First-principles data

(001)-oriented polar orthorhombic Hf$_{0.5}$Zr$_{0.5}$O$_2$ (space group Pca2_1) between short-circuited nitrogen-terminated TiN(111) electrodes, 8-cation-layer single-domain film, chemically ordered alloy, rock-salt TiN electrodes strained to match it, abrupt interfaces, polarization relative to cubic fluorite, H-enriched top interface (1/2 atom added per outermost cation), polarized toward the top electrode by RPBE on r2SCAN+rVV10 geometries (remark: the same calculation in HSE06 missed its lab check; an electrode reconstructed) → electron barrier height for polarization directed away from the interface 2.39 eV, electron Schottky barrier height with polarization pointing toward the interface 3.64 eV, p-type Schottky barrier with polarisation pointing away from the interface 1.79 eV, hole barrier Φ$_h$ at the interface with positive bound polarization charge 0.55 eV
wurtzite Zn$_{0.67}$Mg$_{0.33}$O(0001) film sandwiched between two Pd(111) electrodes under short-circuit boundary conditions, 8 cation layers, ordered zigzag chains of the minority cation, mismatch taken up by straining the fcc Pd, abrupt interfaces, no domain walls by r2SCAN+rVV10 (remark: the same calculation in HSE06 missed its lab check; sensitive to spin) → electron barrier height for polarization directed away from the interface 0.69 eV, electron Schottky barrier height with polarization pointing toward the interface 0.85 eV, p-type Schottky barrier with polarisation pointing away from the interface 1.45 eV, hole barrier Φ$_h$ at the interface with positive bound polarization charge 1.30 eV
non-crystalline In–Ga–Zn oxide with [In]:[Ga]:[Zn] = 4:1:1, In atom (bonded to 6 O at 2.14 to 2.48 Å), non-defective cell, melt-quench realization 7 by r2SCAN with semicore states (remark: such values missed their lab check, which had only other elements; a learned potential made the glass) → ¹¹⁵In NQCC (C_Q) 208 MHz
Ti-substituted α-Ga$_2$O$_3$ (R-3c) ([Ti] = 2.6×10²¹ cm⁻³, 6.25% of Ga sites), neutral dopant array, unrelaxed cell (undoped r2SCAN lattice), site symmetry 1, SOC off by r²SCAN (remark: not checked against measurements; another form is close in energy, and other methods may prefer it) → band centre of the lowest spin-majority Ti d band within the conduction band, measured from the valence band maximum 3.84 eV, lower band edge of the lowest majority-channel Ti d resonance in the conduction band with respect to the VBM 3.83 eV, top of the lowest Ti d level for majority spin inside the conduction band, VBM-referenced 3.86 eV, occupancy of the lowest majority-spin Ti d level in the conduction band 100 %, share on Ti of the lowest majority-spin Ti d level in the conduction band 87 %